Computed values

formula	symmetry	case	functional	remark	result
diamond cubic Si	Fd-3m	Ta on Si's site, in its lowest form at each charge	hybrid DFT (HSE06)	-	ΔE^f (q = 0, hydrostatic, ΔV/V<sub>0</sub> = -1.5%) 96 meV; ΔE^f (q = 0, hydrostatic, ΔV/V<sub>0</sub> = +1.5%) -94 meV; ΔE<sub>f</sub> at -2% biaxial strain in the (001) plane, lowest-energy defect orientation, q = 0 46 meV; ΔE<sub>f</sub> at +2% biaxial strain in the (001) plane, lowest-energy defect orientation, q = 0 -241 meV; strain-induced shift in formation energy for the lowest-energy defect orientation, uniaxial stress along [110], -1% strain, q = 0 11 meV; strain-induced shift in formation energy for the lowest-energy defect orientation, uniaxial stress along [110], +1% strain, q = 0 -52 meV
4H-silicon carbide	-	Fe interstitial (Fe<sub>i</sub>), ground-state configuration in each charge state	hybrid DFT (HSE06)	not checked against measurements	ΔE^f (q = 0, hydrostatic, ΔV/V<sub>0</sub> = -1.5%) 214 meV; ΔE^f (q = 0, hydrostatic, ΔV/V<sub>0</sub> = +1.5%) -205 meV; formation enthalpy change of the defect in charge state 0 with -2% equibiaxial strain in the (001) plane 559 meV; formation enthalpy change of the defect in charge state 0 with +2% equibiaxial strain in the (001) plane -534 meV; change in defect formation energy at -1% strain under uniaxial stress along [100], charge state 0 106 meV; change in defect formation energy at +1% strain under uniaxial stress along [100], charge state 0 -110 meV
HfO2	Pca21	C on O's site next to Si on Hf's site, in its lowest form at each charge	hybrid DFT (HSE06)	not checked against measurements	variation in defect formation energy with Fermi level at the top of the valence band, charge state -2, isotropic volume change of -1.5% 90 meV; variation in defect formation energy with Fermi level at the top of the valence band, charge state -2, isotropic volume change of +1.5% -89 meV; change in defect formation energy at -2% biaxial strain in the (001) plane for charge state -2, with the Fermi level at the VBM -41 meV; change in defect formation energy at +2% biaxial strain in the (001) plane for charge state -2, with the Fermi level at the VBM -127 meV; formation energy change ΔE<sub>form</sub> at the VBM for defect charge -2 (uniaxial stress ∥ [100], -1% strain) -61 meV; formation energy change ΔE<sub>form</sub> at the VBM for defect charge -2 (uniaxial stress ∥ [100], +1% strain) 52 meV